DFT results

When the second intermediate in the aqueous cleavage of the Si-H bond of Si-H at a corner of a ten-atom cage cut from silicon and capped with H, as on a (111) face (a cluster model of silicon) by OH⁻ with N(CH3)4⁺ (3 further explicit waters, etchant at 1 mol/L, its parts already together, associative path; at this point: with the bond broken and a new group on the center) is calculated with ωB97M-V/SMD//B3LYP-D4, the intrinsic atomic orbital charge on the central Si is 0.54 e, the intrinsic atomic orbital charge on the leaving H is -0.48 e and the Si-O Wiberg bond order (new bond) is 0.78.
We ran PBEsol on r2SCAN geometries on vacancy-mediated Pd diffusion in TaN (P-62m) (on Ta's site, paired with a vacancy of Ta) (remark: the same calculation in r2SCAN missed its lab check; may not be converged with the cell's size) and found that its activation energy of diffusion at a fixed vacancy concentration is 3.83 eV.
When C at the Σ3 (112)[1-10] symmetric tilt grain boundary (coherent twin) in bcc W (interstitial, 8.13 solute atoms per nm²) is calculated with r2SCAN + Landauer transport (remark: this method missed its lab check on pure metals' clean boundaries; may not be converged), the specific resistance added to the clean boundary's is 0.604 fΩ m², the specific resistance is 1.60 fΩ m², the mean electron reflection probability is 57.2 % and the Landauer conductance per area is 0.3579 ×10¹⁵ S/m².
When the aqueous conversion of [VF2(OH)(H2O)3] (octahedral, triplet) to [VF2(OH)(H2O)2] (trigonal bipyramidal, triplet) (balanced by liquid water) is calculated with r2SCAN-D4/SMD//B3LYP-D4 with no outer waters (remark: not checked against measurements), the standard Gibbs energy change at 25 °C is 5.5 kJ/mol.
We ran rev-vdW-DF2 on an ordered monolayer of the phosphonic acid C8H19O3P (R-PO(OH)2 → RPO3* + H2, R = octyl) on bare Ta(110) (3.72 molecules per nm², 2 per cell) (remark: this kind of calculation missed its lab check) and found that its monolayer thickness (from the uncoated surface's top atom to the molecules', not counting H) is 9.5 Å.
We ran r2SCAN+rVV10 on antipolar orthorhombic (Pbca) ZrO2 with Sr on 3.12% of the cation sites and Mo on 3.12% of the cation sites (stress-free, one quasi-random Zr30SrMoO64 cell) and found that its volume per cation site is 33.84 Å³.
When a complex of one sulfur vacancy and 2 hydrogen atoms near the interface of amorphous HfO<sub>2</sub> on single-layer MoS<sub>2</sub> (1.5 Å into the monolayer MoS2 from interface 1) is calculated with r2SCAN+rVV10 (remark: one site in one model; the passivant doesn't stay bonded at the defect; its depth differs with its charge; a broken-symmetry spin state; the same calculation in HSE06 missed its lab check), the transition level above valence band of monolayer MoS2 (+2/+1) is 1.11 eV.
When AlH2Br adsorbed on Al-terminated D023-ZrAl3(110) is calculated with rev-vdW-DF2 (remark: this method missed its lab check), the adsorption energy (negative if bound) is -2.21 eV and the formation energy (against Al(s), HBr(g) and H2(g)) is -2.38 eV.
We ran r2SCAN on r2SCAN+rVV10 geometries on 2H-MoTe<sub>2</sub> (space group P63/mmc) with W replacing 4.17% of the Mo atoms (5.4×10²⁰ cm⁻³) (bulk layered crystal, periodic array of neutral dopants, at the undoped r2SCAN+rVV10 lattice, no spin-orbit coupling) (remark: not checked against measurements) and found that its band velocity relative to the undoped band's (corrected for the array's band folding, conduction band, at the level that one electron per dopant would reach) is 1, its spectral weight kept by the unfolded band (conduction band, at the level that one electron per dopant would reach) is 99 %, its share of the band on W (conduction band, at the level that one electron per dopant would reach) is 1.7 % and its share of the band on the replaced atom before doping (conduction band, at the level that one electron per dopant would reach) is 3.1 %.
We ran GGA-PBEsol on Cu on a Si site at the Si-terminated NiSi<sub>2</sub>(111)/Ti-terminated TiN(111) coincidence interface (one solute atom per 0.88 nm², matched at 7:12 surface cells, rotated by 10.9°, TiN strained by -2.8% and -2.8%) (remark: not checked against measurements; an idealized interface, with no sites tried inside the TiN) and found that its segregation energy from a substitutional site in bulk NiSi2 (negative if bound) (most stable site) is 0.38 eV.
We ran HSE06 on r2SCAN geometries on an O vacancy with one H 2.5 Å away (charge 0; as H on metal; the missing O was bonded to 3 In and 1 Zn; the metals nearest to the vacant site are In at 2.0 Å, In at 2.4 Å, In at 2.5 Å, In at 2.5 Å and Zn at 3.7 Å) in amorphous In-Zn oxide (In:Zn = 5:1) (remark: not checked against measurements; a learned potential made the glass; it may ionize in a larger cell; this form is never the stable one in HSE06) and found that its standard deviation of the whole ESR pattern from In, Ga and H hyperfine splittings is 370.0 mT, its standard deviation of the whole ESR pattern from In, Ga and H hyperfine splittings (without the nucleus that adds most) is 16.8 mT and its participation ratio of the spin (as a share of a cell of about 170 atoms) is 0.033.
When near-interface Sn_Ga plus F in an a-HfO<sub>2</sub>/a-InGaZnO<sub>4</sub> stack (1.1 Å into the amorphous InGaZnO4 from interface 1) is calculated with r²SCAN (remark: one site in one model; the glass itself may hold the carrier; the passivant doesn't stay bonded at the defect; includes a wider rearrangement of the stack; involves a charge at which the stack's own anions bond to each other; the same calculation in HSE06 missed its lab check), the transition level above valence band of amorphous InGaZnO4 (+2/0) is 0.74 eV.
We ran r²SCAN on an O atom (bonded to 3 In at 2.06 to 2.09 Å) (the higher in coupling of 2 such) in In-Ga-O in the amorphous phase (In:Ga at. ratio 3:1) (defect-free, quenched sample 7) (remark: such values missed their lab check; a learned potential made the glass) and found that its quadrupole coupling C_Q of ¹⁷O is 5.47 MHz and its field-gradient asymmetry η is 0.55.
We ran optB88-vdW on rev-vdW-DF2 geometries on an ordered monolayer of the thiol C6H6S (R-SH → RS* + ½ H2, R = phenyl) on pristine (110) facet of Nb (remark: this kind of calculation missed its lab check; at one density or more, a ring has leant over, and binds through its carbons) and found that its packing density with the lowest energy per molecule (out of 3.72, 4.34 and 5.21) is 3.72 molecules/nm².
We ran harmonic transition-state theory on rev-vdW-DF2 on I transfer from adsorbed MoO<sub>2</sub>I to the Mo/Si-terminated tetragonal MoSi<sub>2</sub>(110) surface to give MoO<sub>2</sub>* and I* (remark: this method missed its lab check on barriers; the saddle has no imaginary mode on a rigid slab) and found that its log10 of the forward rate constant in s⁻¹ (200 °C) is 7.4, its log10 of the forward rate constant in s⁻¹ (300 °C) is 8.3, its log10 of the forward rate constant in s⁻¹ (400 °C) is 8.9 and its log10 of the backward rate constant in s⁻¹ (300 °C, per site at unit coverages) is 9.7.
We ran PBE0-D3(BJ)/SMD//B3LYP-D4 on H<sub>3</sub>PO<sub>4</sub> attack on a Sn(OH)<sub>3</sub>-OSn(OH)<sub>3</sub> cluster representing SnO<sub>2</sub> with Sn–O bond rupture in aqueous medium (no further explicit waters, etchant at 1 mol/L, a path on which the metal first binds the new group) (remark: this method missed its lab check; in ωB97M-V/SMD it lies below a neighboring minimum, so is no barrier from that side; includes the metal's uptake of water; the metal may hold too few waters; forms with a further bridge, which can be much lower, were left out) and found that its Gibbs energy of the fourth transition state relative to the separated reactants (Sn-O breaks, 25 °C) is -17.4 kJ/mol.
We ran B3LYP-D4/C-PCM on the attack of HF<sub>2</sub>⁻, accompanied by NH<sub>4</sub>⁺, that cleaves the Si–N bond of Si(CH<sub>3</sub>)<sub>2</sub>(NH<sub>2</sub>)-NHSiH<sub>3</sub> (a molecular model of SiCN) in water (3 further explicit waters, etchant at 1 mol/L, its parts already together, associative path) (remark: this method missed its lab check; probably overstates the barrier, as another protonated group would leave first; ωB97M-V's Si-N barriers are far below those from measured etch rates) and found that its Gibbs energy rise at 25 °C (between the two points that set ωB97M-V's barrier) is 29.4 kJ/mol.
When a gain peak (mostly the O-H stretch of hydrogen-bonded OH bonded to two Hf) in the infrared difference spectrum (after less before, reacting groups only, field normal to the surface, 20 cm-1 line width) of the step O-H* + O-HfCl3* → (O)2HfCl2* + HCl (earlier: HfCl4 binds at O-H and loses Cl as HCl) on amorphous HfO<sub>2</sub> surface model (OH coverage = 6.7 nm⁻²) (1.2 nm² cell) is calculated with r2SCAN+rVV10 (remark: such values missed their lab check in r2SCAN+rVV10; one small patch, and a learned potential made the glass; the product may have lower forms), the harmonic wavenumber is 3561 cm-1.
When the reaction Si-Si + NH3 → Si-NH2 + H-Si of one molecule with one Si-Si bond in Si<sub>52</sub>N<sub>56</sub>H<sub>16</sub> model of Si-rich a-SiN:H with 13% hydrogen content (mean over 3 typical bonds) is calculated with PBE0-D3(BJ) on r2SCAN+rVV10 geometries (remark: barely checked against measurements; the glass is a bond-switching model; probably about 0.2 eV too low, to judge by coupled cluster on molecules; many such bonds gave no path; at some sites a higher saddle may lie on the way; at some sites it includes the molecule's move from another atom, where it may react more easily), the activation barrier (from the molecule's lowest state beside the bond) is 1.99 eV.
We ran optB88-vdW//rev-vdW-DF2 on MoOBr adsorbed on O-precovered (11.8 nm⁻²) Si-terminated Mo<sub>3</sub>Si(110) (1.35 nm² cell) (remark: the same calculation in rev-vdW-DF2 missed its lab check on clean surfaces; the surface itself rearranges; the layer rearranges into a higher form than its reference, and a lower one may exist; the layer has a lower arrangement that the search missed) and found that its adsorption energy (negative if bound) is -4.66 eV and its change in adsorption energy from the clean surface (positive if weaker) is 0.51 eV.
When B on Ga's site next to Mn on Ga's site in wurtzite GaN (P63mc) (charge +1, C1 symmetry, local vibrational mode: the 5th highest of 10, in a phonon gap) is calculated with r²SCAN, the share of the mode's kinetic energy (on an N 1.65 Å from the defect's B, the higher in share of 2 such) is 0.27, the share of the mode's kinetic energy (on an N 1.67 Å from the defect's B, the higher in share of 2 such) is 0.24, the share of the mode's kinetic energy (on the defect's B) is 0.11, the share of the mode's kinetic energy (on a nearby N) is 0.09, the share of the mode's kinetic energy (on an N 1.67 Å from the defect's B, the lower in share of 2 such) is 0.07 and the share of the mode's kinetic energy (on an N 1.65 Å from the defect's B, the lower in share of 2 such) is 0.03.
We ran rev-vdW-DF2 on parallel-stacked bilayer MoGe<sub>2</sub>N<sub>4</sub> (AbBcBbA BcCaCcB) (sites lettered from the bottom, anions in capitals) (remark: not checked against measurements) and found that its interlayer spacing between the facing atomic planes is 2.885 Å, its electrostatic potential step (vacuum above minus below) is 106.9 mV, its interlayer shear mode of rigid layers is 16.0 cm-1, its interlayer breathing mode of rigid layers is 26.9 cm-1 and its mean electrostatic potential at the upper layer's atoms minus the lower's is 105.8 mV.
When Cl ingress at the Si-terminated (10-12) face of TaSi<sub>2</sub> (1.0 Cl atoms/nm², from its most stable site on the surface to that up to 2.15 Å deep) is calculated with r2SCAN+rVV10 on rescaled rev-vdW-DF2 geometries (remark: not checked against measurements; a host atom moved far off its site; the saddle leads to a state with a displaced host atom), the overall barrier (without zero-point energy) is 7.30 eV.
When an O atom (neighbours Zn at 1.96 Å (which has 5 O), Zn at 1.98 Å (3 O), Zn at 1.99 Å (5 O), Zn at 2.30 Å (5 O), Zn at 2.44 Å (5 O); 3.79 Å from the defect) at an O vacancy holding one H (charge -1; as H on metal; the missing O was bonded to 2 In and 2 Zn; nearest metals Zn at 2.0 Å, In at 2.0 Å, Zn at 2.2 Å, In at 2.4 Å and Zn at 3.1 Å) in In-Ga-Zn oxide (amorphous, 5:1:6 metal atomic ratio) is calculated with r2SCAN ΔSCF (remark: not checked against measurements; a learned potential made the glass; it may ionize in a larger cell; metals trap two of the electrons, and in HSE06 such forms are almost never as stable as charge +1; without the cell's charged background, about 0.2 eV higher per unit of positive charge), the core-level O 1s binding-energy shift (relative to its element's mean in the defect-free film) is -1.04 eV.
When the Mg-P pair (Mg<sub>Si</sub>–P<sub>Si</sub>) in 4H-SiC (4H polytype, charge +1, spin 1, on the quasi-cubic site of Si and the quasi-cubic site of Si, about C1 symmetry, nucleus: Mg with 4 C at 2.08 to 2.15 Å, part of the defect, 2.15 Å from the atom with the most spin) is calculated with HSE06, the quadrupole coupling eQVzz/h of ²⁵Mg is -14.0 MHz, the field-gradient asymmetry η is 0.25, the net spin on the atom (in its Voronoi cell) is 0.103 electrons, the net s spin on the atom (in its PAW sphere) is -0.006 electrons, the net p spin on the atom (in its PAW sphere) is 0.036 electrons and the net d spin on the atom (in its PAW sphere) is 0.013 electrons.
We ran r2SCAN+rVV10 on an isolated slab with 6 metal-atom layers built from bulk P42/nmc ZrO<sub>2</sub> in the (110) orientation (indexed on a 3.6 × 3.6 × 5.2 Å cell, with 1 HCl taken up on each face per 26 Å² cell) (remark: the same calculation in HSE06 missed its lab check; it may have no barrier to the lower form; sensitive to the arrangement of H; only metastable; the k-mesh can miss a band edge) and found that its ionisation energy (from the bulk band edge, face with the higher vacuum level) is 7.91 eV and its ionisation energy (from the bulk band edge, face with the lower vacuum level) is 7.78 eV.
When an O atom (bonded to 3 In and 1 Zn; 3.05 Å from the defect) at an O vacancy (charge 0; the missing O was bonded to 2 In and 2 Zn; nearest metals Zn at 1.7 Å, In at 1.8 Å, In at 2.1 Å, Zn at 2.3 Å and Zn at 3.0 Å) in In-Zn-O in the amorphous phase (In:Zn at. ratio 1:1) is calculated with LAK on r2SCAN geometries (remark: such values missed their lab check; a learned potential made the glass), the quadrupole coupling C_Q of ¹⁷O is -3.13 MHz.
We ran HSE06 on the F-vacancy pair (F<sub>O</sub>–V<sub>Be</sub>) in wurtzite BeO (in its lowest form at each charge) (remark: the spin is unsure; not checked against measurements) and found that its transition level above the valence band top at a hydrostatic volume change of -1.5% (+1/0) is 1.168 eV, its transition level above the valence band top at a hydrostatic volume change of +1.5% (+1/0) is 1.165 eV, its transition level above the valence band top at -2% biaxial strain in the (001) plane (+1/0) is 1.099 eV, its transition level above the valence band top at +2% biaxial strain in the (001) plane (+1/0) is 1.097 eV, its transition level above the valence band top at -1% strain under uniaxial stress along [100] in the most favourable orientation (+1/0) is 1.167 eV and its transition level above the valence band top at +1% strain under uniaxial stress along [100] in the most favourable orientation (+1/0) is 1.146 eV.
When interstitial H in Al3Sc (Pm-3m) is calculated with RPBE (remark: not checked against measurements), the formation energy relative to that of H's most stable site (extreme Al-rich limit, where a native defect costs no energy) is 0.12 eV.
We ran r²SCAN on O interstitial near the interface of SiO<sub>2</sub> on both c-plane faces of 4H-SiC (model no. 3) (4.6 Å into the 4H-SiC from interface 1, the Si face, (0001), of 4H-SiC against SiO2, bonded to 1 C + 1 Si at charge 0, bonded to 3 Si at charge -2, Fermi level at the VBM of 4H-SiC, against O2 molecules) (remark: one site in one model; not checked against measurements) and found that its formation energy (charge 0) is 0.65 eV, its formation energy (charge -1) is 3.62 eV and its formation energy (charge -2) is 5.34 eV.
We ran ωB97X-D3(BJ) on the transition state of the gas-phase silylation Nb(N(CH3)2)5 + Si2H6 → Nb(N(CH3)2)4(SiH3) + SiH3N(CH3)2 (singlet path) and found that its magnitude of the imaginary frequency is 211 cm-1, its Nb-H distance (additional bond between the two reactants) is 2.52 Å, its Nb-H Mayer bond order (additional bond between the two reactants) is 0.16, its Nb-Si distance (additional bond between the two reactants) is 3.20 Å, its Nb-Si Mayer bond order (additional bond between the two reactants) is 0.15 and its total Hirshfeld charge on the first reactant's atoms is 0.32 e.
When the silicon-containing Σ = 5 (001) twist boundary in face-centred cubic Cu (substituting for Cu, 1.56 solute atoms per nm²) is calculated with PBEsol + Landauer transport (remark: the same calculation in r2SCAN missed its lab check on pure metals' clean boundaries; may not be converged), the specific resistance added to the clean boundary's is 0.050 fΩ m², the specific resistance is 0.210 fΩ m², the mean electron reflection probability is 18.9 % and the Landauer conductance per area is 0.8996 ×10¹⁵ S/m².